Calculations on Cu5AgZn6 [Cmmm] with DFT-r2SCAN (remark: metallic, and in good metals electrons carry most of the heat) yield a ratio of bulk modulus to shear modulus of 3.82, a longitudinal acoustic velocity of 4.45 km s⁻¹, a transverse speed of sound of 1.96 km s⁻¹, an average sound velocity of 2.21 km s⁻¹, a characteristic Debye temperature Θ of 280 K and a minimum phonon thermal conductivity of 0.84 W/m·K.
With DFT-r2SCAN, we obtain for Sc6CP2Se3 [C2/m] (remark: metallic, and in good metals electrons carry most of the heat) a ratio of bulk modulus to shear modulus of 1.42, a longitudinal acoustic velocity of 6.64 km s⁻¹, a transverse speed of sound of 4.00 km s⁻¹, an average sound velocity of 4.42 km s⁻¹, a characteristic Debye temperature Θ of 497 K and a minimum phonon thermal conductivity of 1.2 W/m·K.
With DFT-r2SCAN, we obtain for FeCo6Ga5 [Cmmm] (remark: metallic, and in good metals electrons carry most of the heat) a ratio of bulk modulus to shear modulus of 1.92, a longitudinal acoustic velocity of 5.83 km s⁻¹, a transverse speed of sound of 3.23 km s⁻¹, an average sound velocity of 3.60 km s⁻¹, a characteristic Debye temperature Θ of 473 K and a minimum phonon thermal conductivity of 1.3 W/m·K.
Calculations on Mg2CoRuP2 [Ibam] with DFT-r2SCAN (remark: metallic, and in good metals electrons carry most of the heat) yield a ratio of bulk modulus to shear modulus of 1.84, a longitudinal acoustic velocity of 6.59 km s⁻¹, a transverse speed of sound of 3.70 km s⁻¹, an average sound velocity of 4.11 km s⁻¹, a characteristic Debye temperature Θ of 500 K and a minimum phonon thermal conductivity of 1.3 W/m·K.
With DFT-r2SCAN, we obtain for La4MgIn3 [I4/mmm] (remark: metallic, and in good metals electrons carry most of the heat) a ratio of bulk modulus to shear modulus of 2.28, a longitudinal acoustic velocity of 3.46 km s⁻¹, a transverse speed of sound of 1.82 km s⁻¹, an average sound velocity of 2.04 km s⁻¹, a characteristic Debye temperature Θ of 193 K and a minimum phonon thermal conductivity of 0.40 W/m·K.
Calculations on La4SiAsS2 [P2/m] with r2SCAN+rVV10 (remark: metallic, and in good metals electrons carry most of the heat) yield a ratio of bulk modulus to shear modulus of 1.70, a longitudinal acoustic velocity of 4.91 km s⁻¹, a transverse speed of sound of 2.82 km s⁻¹, an average sound velocity of 3.13 km s⁻¹, a characteristic Debye temperature Θ of 308 K and a minimum phonon thermal conductivity of 0.64 W/m·K.
With r2SCAN+rVV10, we obtain for CoS6F2 [P-1] a ratio of bulk modulus to shear modulus of 1.77, a longitudinal acoustic velocity of 3.75 km s⁻¹, a transverse speed of sound of 2.13 km s⁻¹, an average sound velocity of 2.37 km s⁻¹, a characteristic Debye temperature Θ of 269 K and a minimum phonon thermal conductivity of 0.65 W/m·K.
With DFT-r2SCAN, we obtain for Ca4CuGa [I422] (remark: metallic, and in good metals electrons carry most of the heat) a ratio of bulk modulus to shear modulus of 2.26, a longitudinal acoustic velocity of 4.23 km s⁻¹, a transverse speed of sound of 2.23 km s⁻¹, an average sound velocity of 2.50 km s⁻¹, a characteristic Debye temperature Θ of 240 K and a minimum phonon thermal conductivity of 0.50 W/m·K.
With DFT-r2SCAN, we obtain for SrRh12Si6 [R-3m] (remark: metallic, and in good metals electrons carry most of the heat) a ratio of bulk modulus to shear modulus of 2.82, a longitudinal acoustic velocity of 5.39 km s⁻¹, a transverse speed of sound of 2.64 km s⁻¹, an average sound velocity of 2.97 km s⁻¹, a characteristic Debye temperature Θ of 357 K and a minimum phonon thermal conductivity of 0.97 W/m·K.
With r2SCAN+rVV10, we obtain for Ag3TiSe4 [P-43m] (remark: metallic, and in good metals electrons carry most of the heat) a ratio of bulk modulus to shear modulus of 4.41, a longitudinal acoustic velocity of 2.53 km s⁻¹, a transverse speed of sound of 1.05 km s⁻¹, an average sound velocity of 1.19 km s⁻¹, a characteristic Debye temperature Θ of 115 K and a minimum phonon thermal conductivity of 0.27 W/m·K.
With DFT-r2SCAN, we obtain for LaCo2GaN [Cmcm] (remark: metallic, and in good metals electrons carry most of the heat) a ratio of bulk modulus to shear modulus of 1.89, a longitudinal acoustic velocity of 5.21 km s⁻¹, a transverse speed of sound of 2.90 km s⁻¹, an average sound velocity of 3.23 km s⁻¹, a characteristic Debye temperature Θ of 391 K and a minimum phonon thermal conductivity of 1.0 W/m·K.
Calculations on Ca2IrZnC [P4/mmm] with DFT-r2SCAN (remark: metallic, and in good metals electrons carry most of the heat) yield a ratio of bulk modulus to shear modulus of 1.75, a longitudinal acoustic velocity of 4.94 km s⁻¹, a transverse speed of sound of 2.81 km s⁻¹, an average sound velocity of 3.12 km s⁻¹, a characteristic Debye temperature Θ of 343 K and a minimum phonon thermal conductivity of 0.80 W/m·K.
Calculations on RbTaV2O8 [Pnma] with DFT-r2SCAN yield a ratio of bulk modulus to shear modulus of 1.77, a longitudinal acoustic velocity of 3.51 km s⁻¹, a transverse speed of sound of 1.99 km s⁻¹, an average sound velocity of 2.21 km s⁻¹, a characteristic Debye temperature Θ of 263 K and a minimum phonon thermal conductivity of 0.66 W/m·K.
Calculations on AuSiF6 [P-1] with DFT-r2SCAN yield a ratio of bulk modulus to shear modulus of 2.22, a longitudinal acoustic velocity of 2.92 km s⁻¹, a transverse speed of sound of 1.55 km s⁻¹, an average sound velocity of 1.73 km s⁻¹, a characteristic Debye temperature Θ of 222 K and a minimum phonon thermal conductivity of 0.62 W/m·K.
With DFT-r2SCAN, we obtain for Sr12Au6In [Im-3] (remark: metallic, and in good metals electrons carry most of the heat) a ratio of bulk modulus to shear modulus of 2.74, a longitudinal acoustic velocity of 2.38 km s⁻¹, a transverse speed of sound of 1.18 km s⁻¹, an average sound velocity of 1.32 km s⁻¹, a characteristic Debye temperature Θ of 119 K and a minimum phonon thermal conductivity of 0.24 W/m·K.
Calculations on Ni3Ga2Te2 [R-3m] with DFT-r2SCAN (remark: metallic, and in good metals electrons carry most of the heat) yield a ratio of bulk modulus to shear modulus of 1.71, a longitudinal acoustic velocity of 3.15 km s⁻¹, a transverse speed of sound of 1.81 km s⁻¹, an average sound velocity of 2.01 km s⁻¹, a characteristic Debye temperature Θ of 219 K and a minimum phonon thermal conductivity of 0.51 W/m·K.